DFT results

Within r²SCAN+rVV10, BaGaAlTe4 in P4/nbm is found to have an elastic constant C11 of 40.1 GPa, an elastic constant C12 of 16.7 GPa, an elastic constant C13 of 15.5 GPa, an elastic constant C33 of 64.4 GPa, an elastic constant C44 of 16.0 GPa and an elastic constant C66 of 14.6 GPa.

Sn2Te3 in Pnma was studied in r²SCAN+rVV10, where its elastic constant C11 equals 24.4 GPa, its elastic constant C12 equals 19.5 GPa, its elastic constant C13 equals 10.3 GPa, its elastic constant C22 equals 74.8 GPa, its elastic constant C23 equals 13.4 GPa and its elastic constant C33 equals 29.7 GPa.

Cu2CdSnSe3S in Cm was studied in r²SCAN, where its elastic constant C11 equals 100 GPa, its elastic constant C12 equals 33.9 GPa, its elastic constant C13 equals 53.6 GPa, its elastic constant C22 equals 104 GPa, its elastic constant C23 equals 53.0 GPa and its elastic constant C33 equals 80.3 GPa.

Pd4Ag3Bi in I4/mmm was studied in r²SCAN (remark: elastically unstable), where its elastic constant C11 equals 211 GPa, its elastic constant C12 equals 58.7 GPa, its elastic constant C13 equals 111 GPa, its elastic constant C33 equals 173 GPa, its elastic constant C44 equals 51.1 GPa and its elastic constant C66 equals -5.9 GPa.

La4Bi2SbN2 in C2/m was studied in r²SCAN+rVV10, where its elastic constant C44 equals 19.7 GPa, its elastic constant C55 equals 26.1 GPa, its elastic constant C66 equals 22.6 GPa, its elastic constant C15 equals -5.5 GPa, its elastic constant C25 equals -3.6 GPa and its elastic constant C35 equals 4.9 GPa.

Ir2Pt in I4/mmm was studied in r²SCAN, where its elastic constant C11 equals 564 GPa, its elastic constant C12 equals 201 GPa, its elastic constant C13 equals 242 GPa, its elastic constant C33 equals 490 GPa, its elastic constant C44 equals 175 GPa and its elastic constant C66 equals 149 GPa.

Y3RhSe2 in Immm was studied in r²SCAN, where its elastic constant C44 equals 32.5 GPa, its elastic constant C55 equals 49.7 GPa and its elastic constant C66 equals 31.6 GPa.

Ba2BiTe4 in C2/m was studied in r²SCAN+rVV10 (remark: elastically unstable), where its elastic constant C11 equals 66.4 GPa, its elastic constant C12 equals 31.6 GPa, its elastic constant C13 equals 24.7 GPa, its elastic constant C22 equals 64.0 GPa, its elastic constant C23 equals 25.2 GPa and its elastic constant C33 equals 69.2 GPa.